* monoclinic ScZn11Ga (No. 12): r2SCAN avg. Bader charge (Sc) 1.51 e, avg. Bader charge (Zn) -0.11 e, avg. Bader charge (Ga) -0.25 e
* CsSbF4 (Pbam): r2SCAN heat of formation -2.75 eV/atom
* triclinic VTe4I (No. 2): r2SCAN+rVV10 calculated Eg (direct) 0.69 eV, calculated electronic band gap Eg with SOC included 0.41 eV
* triclinic C7H10N6O8S (No. 2): r2SCAN+rVV10 shifted to the HSE06 gap refractive index at 589 nm in a direction 23° from the a axis 1.58, n (λ = 589 nm, E at 8° to b) 2.16, RI at 589 nm (37° from the c axis) 2.33